Within LAK ΔSCF on r2SCAN geometries, a Ga atom (neighbours O at 1.84, 1.85 and 1.87 Å; H at 1.65 Å; nearest metal Zn at 3.17 Å; 1.65 Å from the defect) at an O vacancy holding two H (charge +2; as one H on metal and a hydroxyl; the missing O was bonded to 1 In, 1 Ga and 2 Zn; nearest metals Ga at 1.8 Å, In at 2.1 Å, Zn at 2.4 Å, Zn at 2.5 Å and In at 3.5 Å) in a-InGaZnO$_{4}$ cooled at a rate of 270 × 10¹² K/s (remark: not checked against measurements; a learned potential made the glass; without the cell's charged background, about 0.2 eV higher per unit of positive charge) is found to have a core-level Ga 2p binding-energy shift (relative to its element's mean in the defect-free film) of 0.57 eV.
a free pair of neutral chlorine and tin atoms (energetically lowest electronic state obtained) was studied in scalar-relativistic r2SCAN, where its highest occupied orbital energy (0.25 Å apart) equals -2.83 eV, its highest occupied orbital energy (0.3 Å apart) equals -2.63 eV, its highest occupied orbital energy (0.35 Å apart) equals -4.29 eV, its highest occupied orbital energy (0.4 Å apart) equals -1.47 eV, its highest occupied orbital energy (0.45 Å apart) equals -2.05 eV and its highest occupied orbital energy (0.5 Å apart) equals -1.89 eV.
Within ωB97M-V//ωB97X-D3(BJ), a protonolysis intermediate (TaI$_{5}$ + N$_{2}$H$_{4}$ → Ta(NH$_{2}$NH)I$_{4}$ + HI, gas phase) (singlet state, with the old H-N and the new Ta-N as its only reacting bonds) (remark: not checked against measurements) is found to have an enthalpy at 298 K relative to the separated reactants of -67.4 kJ/mol.
gaseous Os(OH)2 (name: dihydroxoosmium) was studied in B2GP-PLYP-D3(BJ)//ωB97X-D3(BJ) (remark: not checked against measurements), where its anion vertical detachment energy equals 2.21 eV.